Simulation summary

With r2SCAN meta-GGA, we obtain for monoclinic ScBO₃ (C2/c, #15) a density ρ of 3.64 g cm⁻³ and a cohesive energy E_c of 7.00 eV atom⁻¹. In the lab, ScBO3 (calcite type, R-3c) shows a density of 3.45 g/cm³. With r2SCAN meta-GGA, we obtain for cubic MgRh₂In (Fm3̄m, #225) a volume of 15.6 Å3/atom. Calculations on a (111)-oriented cubic HfO₂ surface (Fm3̄m, #225) with r2SCAN meta-GGA yield a surface formation energy of 1.10 J/m2. Calculations on cubic Ag₃Pb₂Ge₃P₆ (I4̄3m, #217) with r2SCAN meta-GGA yield a volume of 21.5 Å3/atom. Calculations on a (101̄1)-oriented rhombohedral SrPbS₂ surface (R3̄m, #166) with r2SCAN+rVV10 yield a surface formation energy of 0.60 J/m2. Calculations on NbAl (Cmmm) with RPA on RPBE's orbitals, for r2SCAN's lowest face yield an E_surf (RPA) of 2.02 J/m2. With r2SCAN meta-GGA, we obtain for the (310) surface of Y2Si2O7 (Pnma) a surface formation energy of 1.29 J/m2. With r2SCAN+rVV10, we obtain for NaRhBi (I4/mmm) (face: (0 0 1)) a Wulff-averaged surface energy of 0.56 J/m2, a Wulff area ratio A_{hkl}/A_total for the dominant form of 52 %, a degree of flatness of the equilibrium particle shape of 2.59, an elongation of the equilibrium morphology of 1, a sphericity Ψ of the equilibrium particle shape of 0.79 and a formation energy E_f of 5 nm NPs of -0.106 eV atom⁻¹. Calculations on orthorhombic Ti₃Sn₉O₁₆ (C222, #21) with r2SCAN+U yield a modulus of rigidity (G) of 19 GPa and a Young's modulus of 51 GPa. Calculations on monoclinic Sc₃Zr₄Ir₄Cu₃Sn₃Sb₄ (C2, #5) with r2SCAN meta-GGA yield a volume of 20.7 Å3/atom. With r2SCAN+rVV10, we obtain for LiCuTe (F-43m) a density ρ of 5.57 g cm⁻³, a formation energy ΔE_cp relative to the most competing phases of 84 meV/atom and a cohesive energy E_c of 3.29 eV atom⁻¹. With r2SCAN+rVV10, we obtain for monoclinic KNaSb₂S₄ (C2, #5) a bulk modulus B_0 of 25 GPa. With r2SCAN meta-GGA, we obtain for a (111)-oriented cubic Fe₂AlSi surface (Fm3̄m, #225) a surface formation energy of 1.85 J/m2. Calculations on tetragonal Ti₂MnCu₂Cd₂ (I4/mmm, #139) with r2SCAN meta-GGA yield an E_form of -0.10 eV atom⁻¹. Calculations on monoclinic PbY₂F₈ (C2/m, #12) with HSE06 hybrid DFT yield a calculated smallest direct band-gap energy E_g,dir of 7.47 eV. With r2SCAN meta-GGA, we obtain for a (100)-oriented tetragonal KZr₂N₃ surface (I4/mmm, #139) a surface formation energy of 1.21 J/m2. With r2SCAN meta-GGA, we obtain for rhombohedral La₂Ir (R3̄m, #166) a volume of 33.0 Å3/atom. Calculations on GaAlW3O12 (P213) with r2SCAN, for its lowest face yield a surface formation energy per unit area of 0.67 J/m2 and an ionisation potential (IP) of the facet of 8.38 eV. With r2SCAN meta-GGA, we obtain for cubic Ag₃Ga₃Te₂O₁₂ (Ia3̄d, #230) a bulk modulus B_0 of 128 GPa. Calculations on the (310) surface of Re2O7 (Cmc21) with r2SCAN meta-GGA (remark: perhaps lowered by a distortion) yield a surface formation energy of 0.12 J/m2. With r2SCAN+rVV10, we obtain for the (100) facet of monoclinic (SF₆)(F₂) (C2/m, #12) a surface formation energy of 0.09 J/m2. Calculations on Na4Ag2FeCl8 (I4/mmm) with r2SCAN+rVV10 yield a volume of 22.2 Å3/atom. With r2SCAN meta-GGA, we obtain for CsPd2Cu4P2 (P4/mmm) a volume of 18.9 Å3/atom. Calculations on tetragonal La₂Mg₃₆O₃₉ (P4̄m2, #115) with r2SCAN+U yield a density ρ of 3.84 g cm⁻³ and a formation energy ΔE_cp relative to the most competing phases of 38 meV/atom. With r2SCAN meta-GGA, we obtain for the (025) surface of Pb3In2Te3I2 (Cmcm) a surface formation energy of 0.08 J/m2. With r2SCAN+rVV10, we obtain for LaYSe2F2 (R-3m) a bulk modulus B_0 of 67 GPa. Calculations on rhombohedral Ca₃V₁₇O₂₀ (R3̄m, #166) with r2SCAN+U yield a calculated smallest direct band-gap energy E_g,dir of 1.12 eV. With r2SCAN+rVV10, we obtain for triclinic NaBaBi(BO₃)₂ (P1̄, #2) an E_form of -2.42 eV atom⁻¹. Calculations on (H3O)2(NO2)(NO3)3 (P1) with r2SCAN+rVV10 yield a volume of 11.3 Å3/atom. With r2SCAN meta-GGA, we obtain for tetragonal LiY₂Sc₃Si₂Te (I4/mmm, #139) an E_form of -0.81 eV atom⁻¹. Calculations on triclinic V₁₂WN₃ (P1̄, #2) with r2SCAN meta-GGA yield a bulk modulus B_0 of 236 GPa. With r2SCAN meta-GGA, we obtain for a (001)-oriented tetragonal Ba₄Mg₄SbAs₃F₄ surface (P4mm, #99) (remark: may be polar) a surface formation energy of 0.79 J/m2.